DFT results

formula, case, theory, remark, result
F on O's site in amorphous In-Zn oxide (In:Zn = 1:2), "at an O site originally bonded to Zn at 1.92 Å, Zn at 1.99 Å, Zn at 2.08 Å, In at 2.10 Å", r2SCAN meta-GGA, a learned potential made the glass; not checked against measurements; one site in one model, "reaction energy of filling the O vacancy (negative if favourable) (from ½F2, charge +2 when empty and +1 when filled, Fermi level at the conduction band minimum) -3.59 eV"
F on O's site in amorphous In-Ga-Zn oxide (In:Ga:Zn = 2:3:1), "at an O site originally bonded to Ga at 1.91 Å, Zn at 1.95 Å, Zn at 1.98 Å, In at 2.20 Å", r2SCAN meta-GGA, a learned potential made the glass; not checked against measurements; one site in one model; a lower form of another sort isn't counted, "reaction energy of filling the O vacancy (negative if favourable) (from ½F2, charge 0 when empty and +1 when filled, Fermi level at the conduction band minimum) -4.40 eV; reaction energy of filling the O vacancy (negative if favourable) (from ½F2, charge +2 when empty and +1 when filled, Fermi level at the conduction band minimum) -4.81 eV"
O-site Cl dopant in a-Ga₂O₃, "at an O site originally bonded to Ga at 1.79 Å, Ga at 1.86 Å, Ga at 1.98 Å", HSE06 hybrid DFT, a learned potential made the glass; not checked against measurements; one site in one model, "reaction energy of filling the O vacancy (negative if favourable) (from ½Cl2, charge 0 when empty and +1 when filled, Fermi level at the conduction band minimum) 0.00 eV"
N on O's site in amorphous In-Ga oxide (In:Ga = 1:5), mean over 4 sites with 1 In + 2 Ga around the replaced O, HSE06 hybrid DFT, "a learned potential made the glass; not checked against measurements, and a related check on crystals missed; the sites that gave a value needn't be typical", "reaction energy of filling the O vacancy (negative if favourable) (from ½N2, charge +2 when empty and -1 when filled, Fermi level at the conduction band minimum) -2.13 eV"